First-principles data

With r²SCAN, we obtain for Ba₄GaSn₃ in Pmm2 an incompressibility of 29 GPa.
Calculations on Sc₅N₄ in R3̄m with r²SCAN yield a computed electronic band gap of 0.00 eV.
With r²SCAN+rVV10, we obtain for Bi₃ScSe₆ in P2₁/m a shear modulus μ of 11 GPa and a modulus of elasticity of 29 GPa.
Calculations on MoO₂Br₂ in Cc with r²SCAN+D4 yield a ρ of 4.21 g/cm3 and an energy above the lowest-energy combination of other phases of -38 meV/atom.